{"formula": "diamond cubic Si", "case": "monovacancy paired with an interstitial oxygen atom, charge -1, spin 1/2, about C2v symmetry, nucleus: Si with 4 Si at 2.36 to 2.37 Å, 3.97 Å from the atom with the most spin, mean of 2 alike", "xc": "PBEsol on HSE06 geometries", "atomic spin population (Voronoi partitioning) [electrons]": 0.022}
{"formula": "4H-SiC", "sg": "P6_3mc", "case": "silicon antisite on the carbon site paired with a carbon monovacancy, 4H polytype, charge +1, spin 1/2, on the quasi-cubic site of C and the quasi-cubic site of C, about C1 symmetry, nucleus: C with 4 Si at 1.84 to 1.91 Å, 1.84 Å from the atom with the most spin", "xc": "r2SCAN on HSE06 geometries", "atomic spin population (Voronoi partitioning) [electrons]": 0.035}
{"formula": "β-Si3N4", "case": "interstitial carbon atom, charge +1, spin 1/2, about C1 symmetry, nucleus: Si with 4 N at 1.70 to 1.73 Å, 2.54 Å from the atom with the most spin", "xc": "DD-PBE0 on HSE06 geometries", "atomic spin population (Voronoi partitioning) [electrons]": 0.023}
{"formula": "α-quartz SiO2", "sg": "P3_221", "case": "silicon monovacancy paired with an interstitial hydrogen atom, charge +1, spin 1, about C1 symmetry, nucleus: Si with 4 O at 1.58 to 1.69 Å, 3.9 Å from the atom with the most spin", "xc": "DD-PBE0 on HSE06 geometries", "atomic spin population (Voronoi partitioning) [electrons]": 0.000}